Calculated properties

GGA-PBEsol predicts that the band of the antisymmetric deformation of CH3 bonded to Al and Mo (the higher in wavenumber of 2 such; one mode per cell) at the reacting site after the step AlHMe2 → AlMe2* + H* on bare Mo(110) (1.1 nm² cell) (remark: such values missed their lab check in r2SCAN+rVV10; the product may have lower forms) has a harmonic wavenumber of 1351 cm-1. r2SCAN+rVV10 gives a gain peak (mostly the O-H stretch of weakly hydrogen-bonded OH bonded to Si; the 2nd highest in wavenumber of 3 such) in the infrared difference spectrum (after less before, reacting groups only, field normal to the surface, 20 cm-1 line width) of the step O-H* + MoOCl4 → O-MoOCl3* + HCl on low-cristobalite SiO2(101) (single-silanol coverage: 4.9 nm⁻²) (1.6 nm² supercell) (remark: such values missed their lab check in r2SCAN+rVV10; the product may have lower forms) a harmonic wavenumber of 3749 cm-1. r²SCAN gives Si_Hf–Si_Hf in HZO (Pc) (polar orthorhombic phase, Hf and Zr in alternate (001) planes, charge 0, C1 symmetry, further mode above the host's phonon bands: the only one, largest on an O with 1 Hf, 2 Zr and 2 O as neighbours) a harmonic wavenumber of 817 cm-1. GGA-PBEsol predicts that the band of the rock of NH2 bonded to two Hf (2 modes per cell) at the reacting site before the step N-H* + MoO2Cl2 → N-MoO2Cl* + HCl on aminated monoclinic HfO2(001) with 3.8 bridging NH2 and 3.8 bridging OH per nm² (1.1 nm² supercell) (remark: such values missed their lab check in r2SCAN+rVV10) has a harmonic wavenumber (intensity-weighted mean) of 561 cm-1. GGA-PBEsol predicts that the band of the rock of CH3 bonded to three Ru (2 modes per cell) at the reacting site before the step Me* → CH2* + H* (earlier: Me is adsorbed alone) on pristine Ru(0001) (1.0 nm² supercell) (remark: such values missed their lab check in r2SCAN+rVV10) has a harmonic wavenumber (intensity-weighted mean) of 427 cm-1. rev-vdW-DF2 predicts that the band of the antisymmetric C-H stretch of CH3 bonded to Si (6 modes per cell) at the reacting site after the step Ge-H* + SiMe3(NMe2) → Ge-SiMe3* + HNMe2 on H-terminated Ge(111) (one H per surface Ge atom) (1.2 nm² supercell) (remark: the product may have lower forms) has a harmonic wavenumber (intensity-weighted mean) of 3004 cm-1. r²SCAN predicts that B_Ga–Mn_Ga in wurtzite gallium(III) nitride (P6_3mc) (charge 0, C1 symmetry, local vibrational mode: the 5th highest of 9, mostly of atoms other than the defect's B, in a phonon gap) (remark: its lab check passed, but had no case like this) has a harmonic wavenumber of 502 cm-1 and a harmonic wavenumber (¹⁵N in place of ¹⁴N at a nearby N) of 495 cm-1. GGA-PBEsol gives the band of the C-H stretch of CH2 bonded to C and N (the higher in wavenumber of 2 such; one mode per cell) at the reacting site before the step N-Hf(NH2)(NEtMe)2* + NH3 → N-Hf(NH2)2(NEtMe)* + HNEtMe (earlier: Hf(NEtMe)4 binds at N-H and loses NEtMe as HNEtMe, then NH3 replaces the grafted group's NEtMe with NH2, releasing HNEtMe) on β-phase Si3N4 (0001) surface with areal densities of 6.0 NH2/nm² and 6.0 NH/nm² (1.5 nm² supercell) (remark: such values missed their lab check in r2SCAN+rVV10) a harmonic wavenumber of 2958 cm-1. r2SCAN+rVV10 gives the band of the Si-H stretch of SiH bonded to Ge and two Si (one mode per cell) beside the reacting site before the step PH3(g) → PH2* + H* (at two bonded surface atoms (bare Ge and bare Ge)) on otherwise hydrogen-covered silicon (110) face (1.3 nm² supercell) a harmonic wavenumber of 2129 cm-1, an anharmonic wavenumber (Morse estimate) of 2048 cm-1 and a harmonic wavenumber with D in place of H of 1531 cm-1. PBEsol at r2SCAN's lattice gives N_P–O_P in 3C-gallium(III) phosphide (charge +1, Cs symmetry, local vibrational mode: the 2nd highest of 6) a harmonic wavenumber (64-site cell, one k-point) of 457 cm-1. PBEsol at r2SCAN's lattice predicts that V_B–H_i in boron nitride (F-43m) (charge -2, C3v symmetry, local vibrational mode: the only one, mainly a stretch of N-H) has a harmonic wavenumber of 2602 cm-1. rev-vdW-DF2 gives the band of the symmetric W-F stretch of F bonded to two W (mixed with the W-F stretch of F bonded to Mo and W; one mode per cell) at the reacting site after the step MoF6 → MoF5* + F* on pristine W(110) (1.1 nm² supercell) (remark: such values missed their lab check in r2SCAN+rVV10; the product may have lower forms) a harmonic wavenumber of 432 cm-1. GGA-PBEsol gives the band of the antisymmetric N-C stretch of CH3 bonded to N (one mode per cell) at the reacting site after the step SiMe3(NMe2) → SiMe3* + NMe2* on bare Al(111) (1.1 nm² cell) (remark: such values missed their lab check in r2SCAN+rVV10; the product may have lower forms) a harmonic wavenumber of 1172 cm-1. r2SCAN+rVV10 predicts that the band of the symmetric Ga-O stretch of OH bonded to Ga and W (mixed with the bend of OH bonded to Ga and W; one mode per cell) at the reacting site after the step O-WF5* + H2O → O-WF4(OH)* + HF (earlier: WF6 binds at O-H and loses F as HF) on amorphous InGaZnO4 with 6.9 OH per nm² (1.2 nm² cell) (remark: such values missed their lab check in r2SCAN+rVV10; one small patch, and a learned potential made the glass; the product may have lower forms) has a harmonic wavenumber of 627 cm-1. GGA-PBEsol predicts that the band of the symmetric C-H stretch of CH3 bonded to N (one mode per cell) at the reacting site after the step SiMe3(NMe2) → SiMe3* + NMe2* on bare La2O3(0001) in its hexagonal phase (1.2 nm² supercell) (remark: such values missed their lab check in r2SCAN+rVV10; the product may have lower forms) has a harmonic wavenumber of 2839 cm-1. r2SCAN+rVV10 predicts that the band of the symmetric B-H stretch of BH2 bonded to two Si (one mode per cell) at the reacting site after the step B2H6(g) → BH3* + BH3(g) (at the two atoms of one dimer (bare Si and bare Si)) on otherwise H-terminated Si0.25Ge0.75(001)-(2×1) (2.5 nm² supercell) (remark: the product may have lower forms) has a harmonic wavenumber of 2510 cm-1, an anharmonic wavenumber (Morse estimate) of 2406 cm-1 and a harmonic wavenumber with D in place of H of 1813 cm-1. HSE06 at r2SCAN's lattice predicts that C_Si–Mg_Si in 4H-silicon carbide (4H polytype, charge +1, Cs symmetry, local vibrational mode: the highest of 4, mainly a stretch of C-C) (remark: the ground state's spin is unsure) has a harmonic wavenumber of 1264 cm-1. HSE06 at r2SCAN's lattice predicts that Cu_Ga–Li_i in cubic gallium(III) arsenide (charge -1, C3v symmetry, local vibrational mode: the 2nd highest of 2, 2-fold degenerate) has a harmonic wavenumber (64-site cell, one k-point) of 354 cm-1. rev-vdW-DF2 gives the band of the Ti-O stretch of O bonded to Hf and two Ti (mixed with the symmetric Hf-O stretch of O bonded to Hf and two Ti; one mode per cell) at the reacting site after the step HfCl4 → HfCl3* + Cl* on clean anatase TiO2(101) (1.2 nm² supercell) (remark: such values missed their lab check in r2SCAN+rVV10; the product may have lower forms) a harmonic wavenumber of 662 cm-1. r2SCAN+rVV10 gives the band of the bend of NH bonded to N and two Rh (the lower in wavenumber of 2 such; one mode per cell) at the reacting site after the step N2H4 → NHNH2* + H* (N2H4 dissociates at a bond to H) on pristine Rh(111) (1.0 nm² supercell) (remark: such values missed their lab check in r2SCAN+rVV10; the product may have lower forms) a harmonic wavenumber of 676 cm-1 and a harmonic wavenumber with D in place of H of 520 cm-1. HSE06 at r2SCAN's lattice predicts that Y_Ca–H_i in cubic calcium fluoride (charge 0, C4v symmetry, local vibrational mode: the 3rd highest of 3, mostly of atoms other than the defect's H) (remark: may lie within the host's longitudinal optical band) has a harmonic wavenumber of 454 cm-1. r²SCAN gives Al_Zn–Li_Zn in B4 zinc(II) oxide (charge 0, Cs symmetry, local vibrational mode: the 9th highest of 10, in a phonon gap) (remark: its lab check passed, but had no case like this) a harmonic wavenumber of 312 cm-1. rev-vdW-DF2 predicts that the band of the Mo-O stretch of O bonded to Mo (one mode per cell) at the reacting site after the step MoO2Cl2 → MoO2Cl* + Cl* on adsorbate-free β-Ga2O3(010) surface (1.4 nm² supercell) (remark: such values missed their lab check in r2SCAN+rVV10; other bonds also changed, which the equation doesn't show; the product may have lower forms) has a harmonic wavenumber of 1003 cm-1. GGA-PBEsol gives the band of the N-H stretch of weakly hydrogen-bonded NH bonded to three Al (the lower in wavenumber of 2 such; one mode per cell) at the reacting site after the step O-H* + MoO2Cl2 → O-MoO2Cl* + HCl on AlN(10-10) slab with a single H adsorbed on every top-layer N and a single OH on every top-layer Al (0.9 nm² supercell) (remark: the product may have lower forms) a harmonic wavenumber of 3227 cm-1.